Crystal, Symmetry, Functional, Result
MnRhPtGa, I-4m2, r2SCAN meta-GGA, interband contribution to ε2 at 3 eV 15; interband contribution to ε2 at 5 eV 7.8
SrPdP (strontium palladium phosphide), "I41md, no. 109", r2SCAN meta-GGA, interband contribution to ε2 at 3 eV 4.4; interband contribution to ε2 at 5 eV 4.9
Ca3Ni7B2 (calcium nickel boride), "R-3m, no. 166", r2SCAN meta-GGA, interband contribution to ε2 at 0.5 eV 70; interband contribution to ε2 at 0.75 eV 76; interband contribution to ε2 at 1 eV 45; interband contribution to ε2 at 1.25 eV 35; interband contribution to ε2 at 1.5 eV 26; interband contribution to ε2 at 2 eV 15
V3Mn4Ge (vanadium manganese germanide), "Pmmm, no. 47", r2SCAN meta-GGA, interband contribution to ε2 at 3 eV 20; interband contribution to ε2 at 5 eV 10